DFT results

At the PBEsol level, LaYAl2O6 (space group P4/mmm) (+0.75% shear strain between [110] and [001]) shows an electron band mass of 0.50 m_0.
According to PBE, beta-Li3Sb (+2.4% biaxial strain in the (111) plane, other dimensions held) has an electron band mass of 0.35 m_0.
According to r²SCAN+D3(BJ)-ATM+SOC, cubic NaTaO3 (space group Pm-3m) (at 4 GPa) has an electron band mass of 0.41 m_0.
At the PBE level, β-TaNO (space group P21/c) (-2.4% uniaxial strain along [001]) shows an electron band mass of 0.86 m_0.